{"formula": "Sc₂MnRh₃", "sg": "Cmmm", "xc": "DFT-LDA", "electronic density of states near the Fermi level (within about 0.2 eV) [states/eV per atom]": 0.356, "near-EF spin polarization [%]": 29.16, "highest spin moment of any atom [Bohr magnetons]": 3.665}
{"formula": "orthorhombic indium monosulfide", "case": "Rh atom occupying an In lattice site, dopant: Rh, 25%", "xc": "GGA-PBEsol", "a [Å]": 3.870, "cell parameter along the b axis [Å]": 11.32, "length of lattice vector c [Å]": 3.738, "average distance from the dopant site to its 4 nearest neighbors [Å]": 2.374, "volume change per atom [%]": -11.36}
{"formula": "NbPd₆Zn", "sg": "P4/mmm", "case": "neutral Zn vacancy, 32-atom supercell", "xc": "GGA-PBEsol", "electronic density of states near the Fermi level (within about 0.4 eV) [states/eV per atom]": 0.659}
{"formula": "Ru₂Rh₂NiAl₅", "sg": "P4mm", "xc": "r²SCAN", "enthalpy of formation [eV/atom]": -0.9}
{"formula": "CaAlSi", "sg": "I4₁md", "case": "Sb atom occupying a Si lattice site, 1 of 10 replaced", "xc": "HSE", "substitution energy [eV]": -0.3}
{"formula": "Ba₃NF₃(010) surface", "sg": "P2₁/m", "case": "4.0 Å thick layer", "xc": "r²SCAN", "specific surface energy [J m-2]": 0.4}
{"formula": "K₃ZnF₆", "sg": "I4/m", "xc": "DFT-LDA", "electronic density of states near the Fermi level (within about 0.4 eV) [states/eV per atom]": 0.788}
{"formula": "wollastonite-type calcium metagermanate", "case": "Pb atom occupying a Ge lattice site (site 3 of 3), 1 of 6 replaced", "xc": "DFT-LDA", "remark": "doubtful: it includes the strain energy of another functional's geometry", "substitution energy [eV]": 3.6}
{"formula": "Bi₂O₂BrI", "case": "neutral I antisite on the Br site in a sheet, 24-atom supercell", "xc": "SOGGA", "calculated largest energy gap near the Fermi level [eV]": 1.423, "calculated energy gap between occupied and unoccupied states [eV]": 1.423}
{"formula": "Ru₆Cu₂IrCo₆", "sg": "Cm", "xc": "r²SCAN", "remark": "not the ground state; doubtful: it includes the strain energy of another functional's geometry", "enthalpy of formation [eV/atom]": 0.2}
{"formula": "Mn2Bi3", "sg": "R-3c", "xc": "GGA-PBEsol", "min. optical phonon freq. at Γ (imag. as negative) [cm⁻¹]": 32.78}
{"formula": "BaCaO₂(010) surface", "sg": "Pnma", "case": "7.3 Å thick layer", "xc": "HSE", "calculated Eg^dir [eV]": 2.544}